First-principles data

Crystal; Symmetry; Functional; Density of states within about 0.2 eV of the Fermi level [states/eV per atom]; Mean Fermi velocity [10⁵ m/s]; Shear modulus (Hill average) [GPa]; Young's modulus (Hill average) [GPa]; Elastic constant C11 [GPa]; Elastic constant C12 [GPa]
cubic Al1 Cu1 Pd1 Zn1; F4̄3m, no. 216; HSE06; 0.229; 14.00; 42.66; 115.9; 155.4; 126.3